Calculated properties

- trigonal HfNb₃C₂P₂ (P3m1): HSE formation energy per atom -1.0 eV/atom
- cubic Rb₂MgCdF₆ (Fm3̄m): PET-MAD-S 1.6 (machine-learned potential) formation energy per atom -3.2 eV/atom
- orthorhombic ZrNbAg₆ (Amm2): HSE (remark: doubtful: it includes the strain energy of another functional's geometry) formation energy per atom 0.3 eV/atom
- orthorhombic Cd₂Y₄Au₄ZnAgIn₆ (Imm2): SevenNet-l3i5 (machine-learned potential) formation energy per atom -0.5 eV/atom